DFT results

Within r²SCAN, RhNi3B2 [C2/m] is found to have an electronic DOS at the Fermi energy of 0.39 per eV per atom.
Within r²SCAN, Co4UB [P6/mmm] is found to have a CIE 1976 lightness of 82, a CIELAB a* of 1, a colour coordinate b* of 1 and a CIELAB chroma of 1.
Within r²SCAN+rVV10, SnGeTe3 [P-31m] is found to have a shear modulus μ of 11.8 GPa, a Young's modulus of elasticity of 31.2 GPa, a Poisson's ratio σ of 0.32, a D_calc of 6.00 g/cc, a bulk modulus (K) of 26.6 GPa and a universal anisotropy of 1.9.
AuBa5 [Cm] was studied in r²SCAN, where its V/N equals 57.6 Å³/atom.
Within r²SCAN, La2PdCu [P21/m] is found to have an unscreened plasma energy of the conduction electrons of 3.88 eV, a minimum unscreened ħω_p over polarizations of 3.62 eV, a lowest plasmon energy of 10.95 eV, a −ε1/ε2 at 633 nm of 0.37, a solar absorptance of an opaque sample of 41 % and a light transmittance τv of a 10 nm layer of 37 %.
Within r²SCAN, ZnZr3Hf3Sb2 [P-62m] is found to have an electronic DOS at the Fermi energy of 0.44 per eV per atom.
Within HSE06, SnBiF5 [C2/c] is found to have a theoretical energy gap of 4.15 eV.
RuMoZr2 [P4/mmm] was studied in r²SCAN, where its ε2 at 3 eV excluding the intraband (Drude) term equals 18 and its ε2 at 5 eV excluding the intraband (Drude) term equals 13.